With optPBE-vdW, we obtain for hexagonal ZrCuGa [P-6m2, No. 187] a N(E) within ~0.4 eV of EF of 0.489 states/eV per atom.